Compound; Symmetry; System; Functional; Remark; Result
ScZr₇; Immm; (010) surface, 9.8 Å film; PET-OMAD-S (machine-learned potential); -; surface energy γ 1.81 J m⁻²
stannite-type copper zinc germanium selenide; -; In_Zn, 1 in 4; vdW-DF3-opt1; doubtful: it includes the strain energy of another functional's geometry; energy of substitution 0.58 eV
Pb₃SSeTe; P3m1; neutral Vac_Te (site 2 of 2), 36-atom cell, from the pure elements; vdW-DF3-opt1; doubtful: it includes the strain energy of another functional's geometry; E_f 2.16 eV
SnSSe; -; sheet; DFT-LDA; -; ionisation energy 6.44 eV
Cd4SSe3; P3m1; Hg substituting for Cd (site 3 of 8), 1 in 24; r2SCAN meta-GGA; -; energy of substitution 1.06 eV
double perovskite Ba₂CoReO₆; -; neutral Co_Re, 40-atom cell; r2SCAN meta-GGA; not the ground state; "mean radial shift ⟨Δr⟩ of the defect's first neighbours (negative if inward) 0.221 angstrom; greatest distance moved by any host atom 0.221 angstrom"
HfNi₄Al₃; P4/mmm; neutral Vac_Hf, 32-atom cell; HISS; -; DOS near E_F (about ±0.4 eV) 0.373 states/eV per atom
Ag₂Al; P6̄2m; neutral Alᵢ, 27-atom cell, Al-rich; HSE06 hybrid DFT; doubtful: it includes the strain energy of another functional's geometry; E_f 3.45 eV
Ca2LaIn9; P4/mmm; Mg substituting for Ca, 1 in 4; HSE06 hybrid DFT; -; DOS near E_F (about ±0.4 eV) 0.419 states/eV per atom
ZrSnS₄; C2/m; sheet, 1 layer; HISS; -; calculated E_gap 2.54 eV
Nb₄MoGe₃; I4/mcm; -; SevenNet-0 (machine-learned potential); -; ΔH_f -0.49 eV per atom
Ni₅GaAs; P4/mmm; Si_As, 1 in 4; r2SCAN meta-GGA; -; "lattice parameter a 3.627 angstrom; length of lattice vector c 6.283 angstrom; average of the 8 shortest interatomic distances from the doping site 2.278 angstrom; change in cell volume per atom -0.813 %"
LaNi₂In; Pmma; Pb_In, 1 in 8; r2SCAN meta-GGA; -; DOS near E_F (about ±0.4 eV) 0.646 states/eV per atom
delafossite YCuO2; R-3m; (10-10) surface, 6.1 Å film; DFT (PBEsol); -; surface energy γ 1.62 J m⁻²
B2 RuAl; Pm-3m; Sb substituting for Ru, 1 in 16; r2SCAN meta-GGA; -; DOS near E_F (about ±0.4 eV) 0.560 states/eV per atom
RuPSe; P2₁/c; (010) surface, 8.9 Å film; DFT (PBEsol); -; surface energy γ 1.41 J m⁻²